First-principles data

According to r²SCAN+rVV10, a 4-atom Rh cluster on Ru(0001), with a quarter layer of O in hcp hollows (2×2) (lowest form found, unreacted with the surface) (remark: this method missed its lab check; a larger cell may hold a lower, longer shape; rests on an intact structure that is metastable against reacting with the surface; the program warned about an electronic state; the slab's magnetism may be an artefact) has a −E_form per atom of the adsorbed cluster, relative to isolated adatoms (positive = stable) of 0.56 eV and an energy to remove one atom from the cluster as an isolated adatom of 0.62 eV.
At the RPBE level, adsorbed Sn cluster of size n = 2 on Ta(110) (most stable configuration found, no reaction with the surface) (remark: the same calculation in r2SCAN+rVV10 missed its lab check) shows a −E_form per atom of the adsorbed cluster, relative to isolated adatoms (positive = stable) of 0.14 eV, an energy to remove one atom from the cluster as an isolated adatom of 0.27 eV and a binding energy per atom relative to free atoms (positive = bound) of 3.72 eV.
According to PBEsol, a 6-atom Pt cluster on TiN(111), with a full layer of O in the places of the next N (lowest form found, unreacted with the surface) (remark: the same calculation in r2SCAN+rVV10 missed its lab check; a larger cell may hold a lower, longer shape; rests on an intact structure that is metastable against reacting with the surface; an idealized termination) has a −E_form per atom of the adsorbed cluster, relative to isolated adatoms (positive = stable) of 2.17 eV, an energy to remove one atom from the cluster as an isolated adatom of 3.09 eV, a ΔE per atom relative to bulk metal of 2.22 eV, a reaction energy for dissociation into adsorbed fragments of 4 and 2 atoms of 3.90 eV and a reaction energy for dissociation into adsorbed fragments of 3 and 3 atoms of 3.27 eV.
At the PBEsol level, Au_4/CH3–Si(111) (one CH3 on each top-layer Si atom) (most stable configuration found, no reaction with the surface) (remark: the same calculation in r2SCAN+rVV10 missed its lab check; may include a change of the surface itself) shows a −E_form per atom of the adsorbed cluster, relative to isolated adatoms (positive = stable) of 1.54 eV, an energy to remove one atom from the cluster as an isolated adatom of 2.58 eV, a ΔE per atom relative to bulk metal of 1.71 eV, a binding energy per atom relative to free atoms (positive = bound) of 2.02 eV and a reaction energy for dissociation into adsorbed fragments of 2 and 2 atoms of 1.30 eV.
According to PBEsol, Pt_4 cluster on hydroxylated α-Al2O3(0001) with 15.3 bridging OH groups per nm² (most stable configuration found, no reaction with the surface) (remark: the same calculation in r2SCAN+rVV10 missed its lab check) has a −E_form per atom of the adsorbed cluster, relative to isolated adatoms (positive = stable) of 1.62 eV, a ΔE per atom relative to bulk metal of 2.59 eV and a reaction energy for dissociation into adsorbed fragments of 2 and 2 atoms of 3.07 eV.
According to r²SCAN+rVV10, a cluster of 2 Cu atoms on α-cristobalite SiO2(101) with 4.9 surface Cl per nm² (most stable configuration found, no reaction with the surface) (remark: this method missed its lab check) has a −E_form per atom of the adsorbed cluster, relative to isolated adatoms (positive = stable) of 1.37 eV, an energy to remove one atom from the cluster as an isolated adatom of 2.75 eV, a ΔE per atom relative to bulk metal of 2.47 eV and a binding energy per atom relative to free atoms (positive = bound) of 1.67 eV.
According to PBEsol, a 6-atom Cu cluster on β-Si3N4(10-10) with 4.5 NH2 and 4.5 NH per nm² (most stable configuration found, no reaction with the surface) (remark: the same calculation in r2SCAN+rVV10 missed its lab check; may include a change of the surface itself) has a −E_form per atom of the adsorbed cluster, relative to isolated adatoms (positive = stable) of 1.54 eV and an energy to remove one atom from the cluster as an isolated adatom of 2.14 eV.
At the PBEsol level, a 3-atom Pt cluster on bare ZrN(100) (lowest form found, unreacted with the surface) (remark: the same calculation in r2SCAN+rVV10 missed its lab check) shows a −E_form per atom of the adsorbed cluster, relative to isolated adatoms (positive = stable) of 0.49 eV, an energy to remove one atom from the cluster as an isolated adatom of 1.16 eV and a ΔE per atom relative to bulk metal of 0.73 eV.